Computed values

When Ge$_5$Si (space group Imm2, #44) (biaxially strained by +0.75% in the (001) plane) is calculated with r2SCAN, the reciprocal of the direction-averaged inverse hole effective mass is 0.090 m_0, the strain energy is 1.139 meV/atom and the avg. in-plane stress (+ = tension) is 1.080 GPa.